First-principles data

Q: What does r2SCAN+D3(BJ) give for Mo2S8TaV [Pmm2] (under +3% shear between [010] and [100])?
A: The DOS within ~0.4 eV of E_F is 0.469 states/eV per atom, the elastic strain energy is 0.605 meV per atom and the shear stress σ_s is 0.335 GPa.

Task: estimate the HISS result for Al4LuS8Sc [C2/m] (cell parameters taken from LuScIn4S8).
Answer: theoretical band gap 0.00 eV

Q: What does GGA-PBEsol give for Co2Si2TaTi [Amm2]?
A: The ΔH_f is -0.42 eV/atom.

Q: What does r2SCAN+SOC give for GeMo2 [P4/nmm] (cell parameters taken from Ti2Ge)?
A: The DOS within ~0.2 eV of E_F is 0.744 states/eV per atom.

Task: estimate the optB86b-vdW result for Ag6Ba2PbSn [Amm2] (remark: doubtful: it includes the strain energy of another functional's geometry).
Answer: ΔH_f -0.24 eV/atom

Task: estimate the PET-OMAD-S (machine-learned potential) result for ordered Sc0.5Al0.5N [I41/amd] (+1.5% biaxial strain parallel to (001)).
Answer: cell volume per atom 10.1 Å^3/atom

Task: estimate the MACE-MPA-0 (machine-learned potential) result for Nb6TaZn [Pm-3].
Answer: longitudinal sound velocity v_l (polycrystalline) 4.926 km s⁻¹, transverse acoustic velocity v_T in polycrystalline form 2.484 km s⁻¹ and elastic Debye temperature θ_D 317.1 K

Q: What does GGA-PBEsol give for Au3CsRb2Sb2 [R-3m]?
A: The wavenumber of the lowest-lying optical phonon at the Brillouin zone centre (negative if imaginary) is 23.96 cm-1.

Task: estimate the GGA-PBEsol result for Ga3InP2Sb2 [R3m].
Answer: cell volume per atom 25.5 Å^3/atom

Task: estimate the GGA-PBEsol result for In2LaN5Sc2 [C2/m].
Answer: electron effective mass m* 0.49 mₑ

Task: estimate the GGA-PBEsol result for Ge7STe6 [R-3m] (remark: without LO-TO splitting).
Answer: top zone-centre optical mode 204 cm-1

Q: What does PET-OMat-S (machine-learned potential) give for Br2ClCsPb [Cmc21]?
A: The transverse acoustic velocity v_T in polycrystalline form is 1.216 km s⁻¹ and the elastic Debye temperature θ_D is 119.2 K.

Q: What does GGA-PBEsol give for LiS2Y [P2/m]?
A: The static dielectric constant ε_0 is 12.8.

Task: estimate the optB88-vdW result for AuCs5O2Se [P4/mmm] (remark: doubtful).
Answer: hole conductivity effective mass (directional harmonic mean) 1.790 mₑ

Task: estimate the DFT-LDA result for NiRuSn4 [R-3m].
Answer: theoretical band gap 0.00 eV

Q: What does GGA-PBEsol give for Cu3Ta4 [P6/mmm]?
A: The DOS within ~0.2 eV of E_F is 0.777 states/eV per atom, the modulus of rigidity (Hill average) is 93.04 GPa, the Hill-averaged Young's modulus is 242.3 GPa, the C11 is 337.7 GPa, the C12 is 159.7 GPa and the C13 is 109.1 GPa.

Task: estimate the DFT-LDA result for ZrRu2Sn [Fm-3m].
Answer: DOS within ~0.2 eV of E_F 0.120 states/eV per atom

Q: What does r²SCAN give for AlInV2O8 [C2/m] (remark: doubtful)?
A: The electron effective mass m* is 4.85 mₑ.

Q: What does PET-MAD-S 1.6 (machine-learned potential) give for Zr6PtSi2 [P-62m]?
A: The wavenumber of the lowest-lying optical phonon at the Brillouin zone centre (negative if imaginary) is 90.06 cm-1.

Task: estimate the DD-RSH-CAM result for B2Ba2MgO6 [R-3m].
Answer: theoretical band gap 8.59 eV

Task: estimate the PET-OMAD-S (machine-learned potential) result for Ba3SSe2 [Immm].
Answer: cell volume per atom 34.2 Å^3/atom

Q: What does r2SCAN+SOC give for Cu2LaMg2 [I4/mmm] (cell parameters taken from Mg2LaPt2)?
A: The DOS within ~0.2 eV of E_F is 0.611 states/eV per atom.

Q: What does r²SCAN give for HfMgO3 [R3c]?
A: The density is 7.333 g/cc, the avg. NN distance r_NN is 2.034 Å, the length of lattice vector a is 5.262 Å, the lattice parameter c is 14.21 Å and the mean Hf-site bond distance (CN = 3) is 2.030 Å.

Q: What does optB88-vdW give for Br4Rb2Te [I4/mmm] (cell parameters taken from Rb2SeBr4) (remark: without LO-TO splitting)?
A: The top zone-centre optical mode is 159 cm-1.